| Compound | Space group | Case | Theory | Remark | Electron work function [eV] |
|---|---|---|---|---|---|
| ThNiIn | P-62m | (10-10) surface, 6.3 Å film | r2SCAN | - | 2.99 |
| tetragonal Al6CuIrMo(100) surface | I4mm, no. 107 | 6.0 Å thick film | LDA | - | 4.58 |
| Y2AlSnGe2 | C2/m | (100) surface, 5.2 Å film | PBE | - | 3.13 |
| tetragonal MoBiN3 | P4mm, no. 99 | two-dimensional (2D) nanosheet, thickness of 2 layers | LDA | doubtful | 8.70 |
| Co3Si | P63/mmc | (0001) surface, 3.9 Å film | PBE | - | 4.77 |
| orthorhombic WTa(100) surface | Cmmm, no. 65 | 9.6 Å thick film | PBE | - | 3.96 |
| SnGe | R-3m | (0001) surface, 14.4 Å film, hydrogen-capped | PBE | - | 4.55 |
| delta′-Ti2N(001) surface | - | 6.7 Å thick film | LDA | - | 3.74 |
| orthorhombic VTiSi4(110) surface | F222, no. 22 | 6.1 Å thick film | revPBE | - | 4.08 |
| B2 MgAu(110) surface | Pm-3m, no. 221 | 13.8 Å thick film | PBEsol | - | 4.12 |
| PtCoGeSi | P4mm | (110) surface, 7.0 Å film | LDA | - | 5.16 |
| orthorhombic ZrHfN(010) surface | Cmmm, no. 65 | 11.5 Å thick film | PBE | - | 3.32 |